DFT results

At the r2SCAN level, a neutral Ni vacancy (site 1 of 2) in orthorhombic Ti2CoNi3Si6 (space group Amm2) (24-atom cell, from the pure elements) (remark: doubtful: it includes the strain energy of another functional's geometry) shows a formation energy of 2.07 eV.
At the MACE-MPA-0 (machine-learned potential) level, the neutral O interstitial in tetragonal Si (space group I41/amd) (under +1% of biaxial strain in the (001) plane, 32-atom cell, from the pure elements) shows a formation energy of -2.45 eV.
At the PBEsol level, a neutral W vacancy in TaWSe4 (space group P-6m2) (24-atom cell, from the pure elements) (remark: doubtful: it includes the strain energy of another functional's geometry) shows a formation energy of 4.79 eV.
At the revTPSS level, a neutral Se-on-S antisite (site 2 of 3) in monoclinic ordered ZnS0.6Se0.4 (space group Cm) (30-atom cell, from the pure elements) (remark: doubtful: it includes the strain energy of another functional's geometry) shows a formation energy of 0.27 eV.
At the PBEsol+D3 level, a neutral Cd vacancy (site 2 of 2) in tetragonal MgCd2ZnSe4 (space group I-4) (32-atom cell, from the pure elements) (remark: doubtful: it includes the strain energy of another functional's geometry) shows a formation energy of 3.77 eV.
According to PBE, a neutral Sb-on-Ca antisite in orthorhombic K3Ca2SbO6 (space group Fddd) (24-atom cell, from the pure elements) (remark: doubtful: it includes the strain energy of another functional's geometry) has a formation energy of 5.58 eV.
At the PBE level, a neutral Ni vacancy (site 3 of 3) in hexagonal HfZrNi2Al2 (space group P-62m) (36-atom cell, from the pure elements) (remark: doubtful: it includes the strain energy of another functional's geometry) shows a formation energy of 1.56 eV.
According to optB88-vdW, a neutral Cd-on-Zn antisite in CdZnTe2 (space group P3m1) (36-atom cell, from the pure elements) (remark: doubtful: it includes the strain energy of another functional's geometry) has a formation energy of 0.15 eV.
At the PBE level, the neutral Cu interstitial in monoclinic ordered MgSe0.25Te0.75 (space group Cm) (32-atom cell, from the pure elements) shows a formation energy of 1.99 eV.
According to SCAN, a neutral As vacancy (next to 1 Ga and 3 In) in trigonal InGaAsSb (space group P3m1) (32-atom cell, from the pure elements) (remark: doubtful: it includes the strain energy of another functional's geometry) has a formation energy of 2.70 eV.
At the PBE level, a neutral Mg vacancy in rhombohedral ordered Mg0.5Zn0.5O (space group R-3m) (32-atom cell, from the pure elements) shows a formation energy of 7.33 eV.
According to PBE+D3, a neutral Se vacancy (next to 2 Bi and 4 Sb) in triclinic BiSb3Se3Te3 (space group P1) (30-atom cell, from the pure elements) (remark: doubtful: it includes the strain energy of another functional's geometry) has a formation energy of 1.94 eV.
According to r2SCAN, a neutral La vacancy in hexagonal La2Al2I (space group P63/mmc) (30-atom cell, from the pure elements) has a formation energy of 2.78 eV.
At the PET-OMAD-S (machine-learned potential) level, a neutral Sn vacancy (site 2 of 2) in trigonal TiSn3Se8 (space group P-3m1) (36-atom cell, from the pure elements) (remark: doubtful: it includes the strain energy of another functional's geometry) shows a formation energy of 2.67 eV.
According to PBEsol, a neutral Cr vacancy in rhombohedral CuCrS2 (space group R3m) (under +3% of biaxial strain in the (0001) plane, 28-atom cell, from the pure elements) has a formation energy of 1.83 eV.
According to MACE-MPA-0 (machine-learned potential), a neutral N vacancy in WC-type NbN (space group P-6m2) (54-atom cell, Nb-rich) has a formation energy of 1.16 eV.